Computed values

We ran DFT (PBEsol) on FeSi-type ruthenium monosilicide (uniaxially strained by -1.5% along [001]) and found that its lowest optical phonon at the zone centre (negative if imaginary) is 163.6 cm⁻¹.

When HgZn3SeTe3 (space group Pmm2) (+3.38% shear strain between [100] and [010]) is calculated with HISS+SOC, the theoretical band gap is 1.4 eV.

We ran PET-MAD-S 1.6 (machine-learned potential) on orthorhombic AuLi (space group Pmma) (remark: doubtful) and found that its formation energy is -0.5 eV/atom.

When Mo3S3Se2Te (space group Cm) (-0.75% biaxial strain in the (001) plane) is calculated with GFN1-xTB (tight binding) (remark: doubtful: it relaxed to a cell whose proportions differ from the given one's by over 8%), the volume is 19 Å³/atom.

We ran SevenNet-l3i5 (machine-learned potential) on HfSb2 (space group P4/nmm) and found that its lowest optical phonon at the zone centre (negative if imaginary) is 25.19 cm⁻¹.

We ran r2SCAN meta-GGA on rhombohedral SrSb2SnO6 (space group R3) (remark: doubtful) and found that its mean electronic relative permittivity is 3.551, its long-wavelength refractive index (mean over directions) is 1.885 and its birefringence (extraordinary less ordinary index) is -0.048.

When monoclinic Ag2In2SeTe3 (space group C2) is calculated with r2SCAN meta-GGA, the mean electron effective mass is 0.06 m_e.

We ran r2SCAN meta-GGA on CsKAuBi (space group Ama2) (remark: doubtful) and found that its static dielectric constant is 13.

We ran DD-RSH-CAM on trigonal BaSrAl2Ga2O8 (space group P-3) ((0001) in-plane biaxial strain of -0.5%) and found that its theoretical smallest direct gap is 7.542 eV.

When rhombohedral Sb2Se2Te (space group R3m) (uniaxially strained by -3% along [0001]) is calculated with PET-OMat-S+D3(BJ) (machine-learned potential) (remark: without LO-TO splitting), the highest zone-center phonon frequency is 183 cm-1.

When rhombohedral Zr2TiFe3 (space group R-3m) is calculated with DFT (PBEsol), the transverse speed of sound in a polycrystal is 2.757 km/s and the elastic Debye temperature is 376.8 K.

We ran HISS+SOC on tetragonal Mg2PtAg (space group P4/mmm) and found that its theoretical band gap is 0.0 eV.